Calculated properties

Within SevenNet-0 (machine-learned potential), Sc2SiAl (Pmma, #51) (remark: doubtful: it relaxed to a cell whose proportions differ from the given one's by over 8%) is found to have an E_f of -0.61 eV/atom.
V2AlO (P63/mmc) was studied in r2SCAN meta-GGA, where its E_f equals -1.17 eV/atom.
Sr2SiF8 (C2/m, #12) was studied in DFT-LDA, where its E_f equals -3.91 eV/atom.
Within HSE06 hybrid DFT, ScSr2 (R-3m, #166) is found to have an E_f of 0.37 eV/atom.
Within PET-OMat-S (machine-learned potential), TaNbIr4Al6 (I4/mmm) is found to have an E_f of -0.72 eV/atom.
SnCdAg2Se2Te2 (Fmm2, #42) was studied in r2SCAN meta-GGA, where its E_f equals -0.33 eV/atom.
Within rVV10, Ga3AlSe8 (P1, #1) is found to have an E_f of -0.43 eV/atom.
MoWSrBaO8 (I-4, #82) was studied in BEEF-vdW, where its E_f equals -2.71 eV/atom.
Nb2TaZrN4 (P4mm, #99) was studied in rVV10 (remark: doubtful: it includes the strain energy of another functional's geometry), where its E_f equals -1.17 eV/atom.
Within r2SCAN meta-GGA, Ta2WNbP4 (P-6m2) is found to have an E_f of -0.89 eV/atom.
Bi2Zn2Sr (P-3m1, #164) was studied in r2SCAN meta-GGA, where its E_f equals -0.41 eV/atom.
TaSi3Ge4 (R3m, #160) was studied in optB88-vdW (remark: doubtful: it includes the strain energy of another functional's geometry), where its E_f equals 0.34 eV/atom.
LiAlS2O8 (C2/m) was studied in DFT (PBEsol), where its E_f equals -1.94 eV/atom.
Within optB86b-vdW, TiTa2N3 (Amm2, #38) is found to have an E_f of -1.43 eV/atom.
Within PET-MAD-S 1.6+D3(BJ) (machine-learned potential), Na2LiBi (P63/mmc) is found to have an E_f of -0.57 eV/atom.
CdNaRbO2 (C2/m, #12) was studied in HSE06 hybrid DFT, where its E_f equals -1.12 eV/atom.
Within RPA@r²SCAN, AuTa (Cmcm, #63) is found to have an E_f of 0.00 eV/atom.
Within WC, NbZr5N6 (P-6m2, #187) (remark: doubtful: it includes the strain energy of another functional's geometry) is found to have an E_f of -2.00 eV/atom.
Within DFT-LDA, BiZn2Pb2SbF2 (P4mm, #99) (remark: doubtful: it includes the strain energy of another functional's geometry) is found to have an E_f of -0.82 eV/atom.
Within SevenNet-l3i5 (machine-learned potential), K2PBr5 (I4mm, #107) is found to have an E_f of -1.11 eV/atom.
Within rVV10, Sc2AsPSe8 (C2, #5) is found to have an E_f of -0.58 eV/atom.
Within DFT (PBEsol), MgLiCsS2 (I-4m2, #119) is found to have an E_f of -1.42 eV/atom.
MgGa3O (Pm-3m) was studied in TM, where its E_f equals -0.21 eV/atom.
ScYF6 (Fm-3m, #225) was studied in PET-MAD-S 1.6+D3(BJ) (machine-learned potential), where its E_f equals -4.35 eV/atom.
Within SCAN, K4GaI5 (I4) (remark: doubtful: it includes the strain energy of another functional's geometry) is found to have an E_f of -1.52 eV/atom.
Within DFT (PBEsol), VLiNaKTe4 (I-4, #82) is found to have an E_f of -0.56 eV/atom.
Al3Ga2N3P2 (R3m, #160) was studied in WC (remark: doubtful: it includes the strain energy of another functional's geometry), where its E_f equals -0.71 eV/atom.
TlScS2 (R-3m, #166) was studied in DFT (PBEsol), where its E_f equals -1.40 eV/atom.
Within SCAN, GaCu2Ti (Fm-3m, #225) is found to have an E_f of -0.32 eV/atom.
Ca3PBr3 (Pm-3m) was studied in r²SCAN+D3(BJ)-ATM, where its E_f equals -2.17 eV/atom.
Within DFT (PBEsol), ZnGeAs2 (R3m) is found to have an E_f of -0.07 eV/atom. As measured, ZnGeAs2 (I-42d) has a formation enthalpy of -73.2 kJ/mol.
Within DFT (PBEsol), YSF (P4/nmm) is found to have an E_f of -2.71 eV/atom.